Calculated properties

[r2SCAN] Sr6N3BrF2 [P-3m1]: nitrogen 2p occupation number per atom = 4.9, occupied N 2p band center relative to the valence band maximum = -0.34 eV, bromine 4p occupation number per atom = 5.7, occupied Br 4p band center relative to the valence band maximum = -4.11 eV, fluorine 2p occupation number per atom = 5.8, occupied F 2p band center relative to the valence band maximum = -6.01 eV
[r2SCAN+U+rVV10] ordered VBr0.5Cl1.5 [C2/m, monoclinic]: vanadium 3d occupation number per atom = 3.7, occupied V 3d band center relative to the valence band maximum = -1.02 eV, bromine 4p occupation number per atom = 5.4, occupied Br 4p band center relative to the valence band maximum = -3.35 eV, chlorine 3p occupation number per atom = 5.5, occupied Cl 3p band center relative to the valence band maximum = -4.06 eV